First-principles data

| Crystal | Symmetry | Method | Result |
|---|---|---|---|
| orthorhombic Ni5Cr | #65 | HSE | density of states within about 0.4 eV of the Fermi level 0.354 states/eV per atom; spin polarisation near the Fermi level -26.43 %; largest spin moment on one atom 3.311 μB |
| tetragonal ZnRu3SiGe | #139 | MACE-MPA-0 (machine-learned potential) | energy of formation -0.31 eV per atom |